LiRuO3 [C2/m], neutral vacant oxygen site (site 2 of 2), 30-atom cell, from the pure elements
functional: r²SCAN
formation energy: 2.48 eV

MoCrPt14 [P4/mmm], neutral vacant platinum site (site 2 of 5), 32-atom cell, from the pure elements
functional: MACE-MPA-0 (machine-learned potential)
formation energy: 0.84 eV

Sc5InAl2 [I4/mcm], neutral vacant scandium site (12-fold site), 32-atom cell, from the pure elements
functional: GGA-PBEsol
formation energy: 2.08 eV

LaMn4Al8 [I4/mmm], neutral aluminum-on-manganese antisite, 26-atom cell, from the pure elements
functional: r²SCAN
remark: not the ground state; doubtful
formation energy: 0.22 eV

YInSe2 [R3m], neutral indium-on-selenium antisite (3-fold site), 28-atom cell, from the pure elements
functional: MS-PBEl
remark: doubtful: it includes the strain energy of another functional's geometry
formation energy: 3.65 eV

InAl5N5As [P3m1], neutral vacant aluminum site (site 4 of 5), 36-atom cell, from the pure elements
functional: HSE
remark: doubtful: it includes the strain energy of another functional's geometry
formation energy: 3.68 eV

KYIn2I6 [R3], neutral In vacancy (site 2 of 2), 30-atom cell, from the pure elements
functional: r²SCAN
formation energy: 0.97 eV

InGa6As4Sb3 [P1], neutral vacant arsenic site (site 1 of 4), 28-atom cell, from the pure elements
functional: vdW-DF2
remark: doubtful: it includes the strain energy of another functional's geometry
formation energy: 1.44 eV